## NiAl2GeO6 (R3)
r2SCAN+U results
gravimetric heat capacity at constant volume (298 K): 0.601 J g⁻¹ K⁻¹

## TaAsO4 (P-1)
HSE06 results
ε∞: 4.27
real part of the refractive index: 2.07
refractive index anisotropy (Δn): 0.136
R (below Eg): 0.121
electronic polarizability volume: 10.2 Å³ per formula unit